| formula | symmetry | case | method | remark | result |
|---|---|---|---|---|---|
| KFe2As2 | I4/mmm | Mn substituting for Fe, 1 in 10 | DFT-PBEsol | - | N(E) within ~0.4 eV of EF 0.764 states/eV per atom; spin polarization P close to the Fermi level -50.85 %; net spin magnetization integrated over the cell 7.971 μB; maximum local spin moment 2.439 μB |
| VMn | Pm3̄m, cubic | Mo_Mn defect, with 6.25% molybdenum | DFT-PBE | - | N(E) within ~0.4 eV of EF 0.546 states/eV per atom |
| Ge₂SiC | R3m, rhombohedral | - | DFT (LDA) | - | N(E) within ~0.4 eV of EF 0.147 states/eV per atom |
| TiTaNbAl₉ | Fmm2, orthorhombic | In_Al defect (next to 8 Al, 2 Ta and 2 Ti), with 11.1% indium | DFT (LDA) | - | N(E) within ~0.4 eV of EF 0.276 states/eV per atom |
| Ge3C | P3m1 | - | SCAN | - | N(E) within ~0.4 eV of EF 0.182 states/eV per atom |
| Hf3TiN4 | Pm-3m | - | DFT-PBE | - | N(E) within ~0.4 eV of EF 0.369 states/eV per atom |
| HfZrTi6N8 | P2/m | - | DFT-PBE | - | N(E) within ~0.4 eV of EF 0.406 states/eV per atom; energy relative to the composition-weighted average of ZrTi₃N₄ and HfTi₃N₄ in their R3̄m forms 0.241 meV atom⁻¹ |
| zirconium ruthenium phosphide | P31m, trigonal | Au_Ru defect, sublattice concentration 1/9 | DFT-PBE | - | N(E) within ~0.4 eV of EF 0.529 states/eV per atom |
| Ti2Rh3Co3 | P-4m2 | - | WC | - | N(E) within ~0.4 eV of EF 1.169 states/eV per atom; spin polarization P close to the Fermi level -23.21 %; maximum local spin moment 0.993 μB |
| diplatinum silicide | Fmmm, orthorhombic | Fe_Pt defect, doped at 1 in 16, biaxially strained by +1.2% in the (110) plane | DFT-PBEsol | - | N(E) within ~0.4 eV of EF 0.348 states/eV per atom; spin polarization P close to the Fermi level -9.50 %; net spin magnetization integrated over the cell 0.540 μB; maximum local spin moment 0.636 μB |
| YIn₃N₄ | Pm3̄m, cubic | C_N defect (next to 4 In and 2 Y), sublattice concentration 1/16 | DFT-r2SCAN | doubtful | N(E) within ~0.4 eV of EF 0.148 states/eV per atom |
| AuCu3Sn4 | Cmce | - | LAK | doubtful | N(E) within ~0.4 eV of EF 0.287 states/eV per atom |
| NaW₇ | P4̄m2, tetragonal | - | PBE+rVV10L | - | N(E) within ~0.4 eV of EF 0.673 states/eV per atom |
| CoNiSi₄ | Pmmn, orthorhombic | Pt_Co defect, sublattice concentration 1/4 | DFT-PBE | - | N(E) within ~0.4 eV of EF 0.190 states/eV per atom |
| HfZrTiN₃ | P3m1, trigonal | vanadium-for-hafnium substitution, sublattice concentration 1/4 | DFT-PBEsol | - | N(E) within ~0.4 eV of EF 0.376 states/eV per atom; spin polarization P close to the Fermi level 5.43 %; net spin magnetization integrated over the cell 1.085 μB; maximum local spin moment 0.967 μB |
| Sn₂GeTe₅Se | - | free-standing 2D crystal | DFT-r2SCAN | - | N(E) within ~0.4 eV of EF 0.432 states/eV per atom; mixing enthalpy ΔH_mix with respect to Sn₂GeSe₆ and Sn₂GeTe₆ in the same 2D structure 19.14 meV atom⁻¹ |
| WTi₃C₄ | R3̄m, rhombohedral | - | DFT-r2SCAN | - | N(E) within ~0.4 eV of EF 0.259 states/eV per atom |
| Zr2InC MAX phase | P63/mmc | neutral In vacancy, 32-atom cell | DFT-r2SCAN | - | N(E) within ~0.4 eV of EF 0.372 states/eV per atom |
| C15 HfZn₂ | - | - | DFT-r2SCAN | doubtful | N(E) within ~0.4 eV of EF 0.858 states/eV per atom |
| In₂Ga₄PSb₅ | Pm, monoclinic | - | DFT-PBEsol | - | N(E) within ~0.4 eV of EF 0.081 states/eV per atom |
| tantalum nitride | P6₃/mmc, hexagonal | O_N defect, sublattice concentration 1/18 | DFT-PBEsol | - | N(E) within ~0.4 eV of EF 0.118 states/eV per atom |
| AgCuAl₂ | Pmm2, orthorhombic | - | DFT-PBEsol | - | N(E) within ~0.4 eV of EF 0.269 states/eV per atom |
| Sn₂Si₄CGe₅ | P1, triclinic | In_Sn defect (site 1 of 2), sublattice concentration 1/4 | WC | - | N(E) within ~0.4 eV of EF 0.150 states/eV per atom |
| NbSi₅C₆ | P3m1, trigonal | B_C defect (site 3 of 6), with 4.17% boron | DFT-PBEsol | - | N(E) within ~0.4 eV of EF 0.169 states/eV per atom |
| body-centered cubic tin | - | - | DFT-PBEsol | doubtful | N(E) within ~0.4 eV of EF 0.530 states/eV per atom |
| NbW2MoS8 | Pmm2 | neutral Nb-on-W antisite (site 1 of 2), 24-atom cell | GFN1-xTB (tight binding) | - | N(E) within ~0.4 eV of EF 0.372 states/eV per atom |
| rock-salt ZrN | Fm-3m | - | DFT-PBE | - | N(E) within ~0.4 eV of EF 0.334 states/eV per atom |
| Ni2Zn2SbAs | P4mm | - | DFT-PBEsol | - | N(E) within ~0.4 eV of EF 0.395 states/eV per atom |
| Cr₂AlB₂ MAB phase | - | with +1% equibiaxial strain parallel to (100) in the ordered crystal's frame | DFT-r2SCAN | - | N(E) within ~0.4 eV of EF 0.515 states/eV per atom |
| ZrTiN2 | R-3m | Mo substituting for Ti, 1 in 7 | DFT-PBEsol | - | N(E) within ~0.4 eV of EF 0.400 states/eV per atom |
| B₅AlSb₆ | P3m1, trigonal | Ge_B defect (site 3 of 5), sublattice concentration 1/20 | DFT-PBEsol | doubtful | N(E) within ~0.4 eV of EF 0.140 states/eV per atom |
| V2SbTeS | P21/m | - | rSCAN | - | N(E) within ~0.4 eV of EF 0.582 states/eV per atom |